crystal & symmetry & case & theory & result \\
\hline
O6 Sn5 & P2_1/c & - & r2SCAN+rVV10 & ΔE_f -1.43 eV atom⁻¹ \\
SrPd2Sb2 & P4/nmm & (103) surface & r2SCAN+rVV10 & work function 3.99 eV \\
Co2Si & Pnma & (013) surface, no spin & r²SCAN & surface energy σ 2.41 J/m^2 \\
ScMn2Al5 & I4/mmm & no spin & r²SCAN & atomic volume 14.8 A^3/atom \\